Computed values

Calculations on radium magnesium neptunium oxide (Ra2MgNpO6) (space group Fm-3m, cubic) with r²SCAN yield a Np-projected spin moment magnitude from a calculation with spin-orbit coupling of 0.95 μB. Calculations on francium silver cobalt fluoride (Fr2AgCoF6) (space group Immm, orthorhombic) with HSE yield a largest absolute integrated magnetization in any Co atomic sphere of 3.20 μB and a largest absolute integrated magnetization in any F atomic sphere of 0.11 μB. Calculations on BiCuO2 (space group R-3m) with r²SCAN yield an O 2p PDOS per atom integrated over occupied states of 5.1 and a barycentre of the filled part of the O 2p band referenced to the valence band edge Ev of -4.07 eV. Calculations on lanthanum manganese nitride (La3Mn2N5) (space group Immm, orthorhombic) with r²SCAN yield an average Bader charge of La of 1.84 e, an average Bader charge of Mn of 1.26 e and an average Bader charge of N of -1.61 e.